HSE predicts that the (001) surface of Ga2In3Mg4 (C2/m) (film 8.9 angstroms in thickness) has a vacuum work function of 4.28 eV.
r²SCAN predicts that the (11-20) surface of AlAuTi (P-6m2) (film 8.7 angstroms in thickness) has a vacuum work function of 4.60 eV.
r²SCAN predicts that the (11-20) surface of SrAgCu2 (R3m) (6.4 Å film) has a vacuum work function of 3.51 eV.
r²SCAN predicts that As substituting for S in a sheet of Hf2SSe3 (12.5% As) (remark: doubtful) has a vacuum work function of 6.10 eV.
LDA gives the (10-10) surface of PbSe (P63/mmc) (3.6 Å film) a vacuum work function of 4.73 eV.
GGA-PBEsol gives the (10-10) surface of ZnCuY (P-62m) (film 12.2 angstroms in thickness) a vacuum work function of 3.26 eV.
r²SCAN predicts that the (001) surface of Ir2ZrSi (Cmcm) (film 10.3 angstroms in thickness) has a vacuum work function of 4.41 eV.
HLE17 gives the (101) surface of Al3Ag (P4/nmm) (film 11.3 angstroms in thickness) a vacuum work function of 4.85 eV.